DFT results

## Ba3SnO (110) deposited on PtO2 (010)
r²SCAN+rVV10 results
d_min (film–substrate): 2.11 Å
interfacial dipole energy: -5.73 eV

## Pt (111) deposited on BeO (11-20)
r²SCAN+rVV10 results
d_min (film–substrate): 2.16 Å
interfacial dipole energy: 1.19 eV

## In (101) deposited on CuScS2 (11-20)
r²SCAN+rVV10 results
remark: this method failed a lab check: work of separation
work of separation W_sep: 0.727 J m-2

## Hf2InB (hafnium indium boride) (P63/mmc)
r²SCAN results
formation energy per atom: -0.51 eV/atom

## SrSe (100) deposited on Te (10-10)
r²SCAN+rVV10 results
work of separation W_sep: 0.382 J m-2
d_min (film–substrate): 3.14 Å
interfacial dipole energy: -0.575 eV

## Fm-3m Pt(110) on Fm-3m Rb2PtCl6(110)
r²SCAN+rVV10 with HSE06 band edges results
remark: this method failed a lab check: a barrier's change between two metals on one substrate
n-SBH: 0.401 eV
p-SBH: 2.61 eV

## Ti5Si3 (10-10) deposited on tetragonal HfO2 (100), coincidence cell 2
r²SCAN+rVV10 results
d_min (film–substrate): 1.99 Å
interfacial dipole energy: 1.69 eV

## Fm-3m NaCl(100) on P21 Te2O5(100)
r²SCAN+rVV10 with HSE06 band edges results
valence band offset ΔEv (positive if lower in the substrate): 1.14 eV
conduction band offset ΔEc (positive if lower in the substrate): 4.49 eV

## CrIr–amorphous HfSiO4 interface
r²SCAN with HSE06 band edges results
remark: a learned potential made the glass; doubtful
p-SBH: 4.08 eV

## Ni3C (01-12) deposited on AlN (10-10)
r²SCAN+rVV10 results
remark: this method failed a lab check: work of separation
work of separation W_sep: 2.63 J m-2

## MgAl2O4 (110) deposited on GaAs (110)
r²SCAN+rVV10 results
work of separation W_sep: 1.12 J m-2
d_min (film–substrate): 1.94 Å
interfacial dipole energy: -1.21 eV

## La4Ti3O12 (0001) deposited on SnSe (100) [Pnma]
r²SCAN+rVV10 results
work of separation W_sep: 0.684 J m-2
d_min (film–substrate): 2.14 Å
interfacial dipole energy: -1.11 eV

## TaRe3B2 (tantalum rhenium boride) (Fmm2)
r²SCAN results
formation energy per atom: -0.36 eV/atom

## Fm-3m Ac(100) on F-43m AlSb(100)
r²SCAN+rVV10 results
d_min (film–substrate): 3.19 Å
interfacial dipole energy: -1.25 eV

## CsF (110)/RbErS2 (10-14) heterostructure, coincidence cell 2
r²SCAN+rVV10 with HSE06 band edges results
remark: 4f levels left out
valence band offset ΔEv (positive if lower in the substrate): -3.55 eV
conduction band offset ΔEc (positive if lower in the substrate): 0.637 eV

## Cd3GeO5 (P4/nmm)
r²SCAN results
formation energy per atom: -1.48 eV/atom

## I41md TaAs(101) on P63mc GaN(10-10), fit 2
r²SCAN+rVV10 with HSE06 band edges results
remark: this method failed a lab check: a barrier's change between two metals on one substrate
n-SBH: 0.942 eV
p-SBH: 2.26 eV

## Y3TaO7 (110) deposited on ZnCN2 (110)
r²SCAN+rVV10 results
work of separation W_sep: 1.08 J m-2
d_min (film–substrate): 1.92 Å
interfacial dipole energy: -1.12 eV

## GaN/amorphous AlN interface
dielectric-dependent PBE0 results
remark: a learned potential made the glass
computed dielectric film band gap (Eg): 3.64 eV

## Fm-3m SrF2(111) on P4/nmm PrOI(001)
r²SCAN+rVV10 with HSE06 band edges results
remark: 4f levels left out
valence band offset ΔEv (positive if lower in the substrate): -2.68 eV
conduction band offset ΔEc (positive if lower in the substrate): 2.07 eV

## CaZrO3 (010) deposited on CuScO2 (11-20)
r²SCAN+rVV10 results
work of separation W_sep: 1.80 J m-2
d_min (film–substrate): 2.08 Å
interfacial dipole energy: 0.0800 eV

## NH4Lu2Be2F11 (R3)
r²SCAN results
formation energy per atom: -3.07 eV/atom

## Pd3Sn (100) deposited on CaS (100), coincidence cell 2
r²SCAN+rVV10 results
remark: this method failed a lab check: work of separation
work of separation W_sep: 1.38 J m-2

## AlP (110) deposited on Dy2O3 (110)
r²SCAN+rVV10 results
work of separation W_sep: 2.12 J m-2
d_min (film–substrate): 1.79 Å
interfacial dipole energy: 3.19 eV

## BeZn2P2 (beryllium zinc phosphide) (P1)
r²SCAN results
compression modulus: 76 GPa

## Pm-3m KZnF3(100) on I4/mmm Bi2O2Se(103)
r²SCAN+rVV10 with HSE06 band edges results
valence band offset ΔEv (positive if lower in the substrate): -2.06 eV
conduction band offset ΔEc (positive if lower in the substrate): 3.37 eV

## Cr (110) in contact with YVO4 (100) (zircon type)
r²SCAN+rVV10 results
remark: this method failed a lab check: a work of adhesion's change between two substrates
θc: 122 degrees

## PbI2 (0001)/SnSe (100) [Pnma] heterostructure
r²SCAN+rVV10 with HSE06 band edges results
valence band offset ΔEv (positive if lower in the substrate): -1.80 eV
conduction band offset ΔEc (positive if lower in the substrate): -0.583 eV

## ZrN (100) on a MgF2 (100) substrate
r²SCAN+rVV10 with HSE06 band edges results
remark: this method failed a lab check: a barrier's change between two metals on one substrate
n-SBH: 1.49 eV
p-SBH: 8.14 eV

## CdSe/Mg0.875Cd0.125Se heterostructure (substrate: Zn0.125Cd0.875Se(001))
HSE06 + spin-orbit coupling results
conduction band offset ΔEc (positive if lower in the first layer): 1.06 eV
valence band offset ΔEv (positive if lower in the second layer): 0.627 eV
computed band gap of the first layer: 1.37 eV
computed band gap of the second layer: 3.06 eV

## NaF (100)/Ca4Al6O13 (100) heterostructure
r²SCAN+rVV10 with HSE06 band edges results
valence band offset ΔEv (positive if lower in the substrate): -1.19 eV
conduction band offset ΔEc (positive if lower in the substrate): 2.05 eV

## Pm-3m Ba3SnO(100) on I4/mmm TiAl3(001), fit 2
r²SCAN+rVV10 results
work of separation W_sep: 1.76 J m-2
d_min (film–substrate): 1.93 Å
work function difference (film minus the substrate): -1.70 eV